DFT results

Si(100)-(2×1), with one Cl on each dimer atom, recoil ejection of Si from the surface, kick along the outward normal to the Si atom, which has 4 Si-Si bonds to the surface and lies 3.15 Å below the highest atom, 1.18 nm² cell at 0 K; r²SCAN molecular dynamics (remark: not checked against measurements); estimated outward translational energy of the desorbed Si atom after a recoil of 13.44 eV: 0.14 eV; estimated outward translational energy of the desorbed Si atom after a recoil of 13.87 eV: 0.40 eV; estimated outward translational energy of the desorbed Si atom after a recoil of 15.1 eV: 1.37 eV; estimated outward translational energy of the desorbed Si atom after a recoil of 15.93 eV: 1.76 eV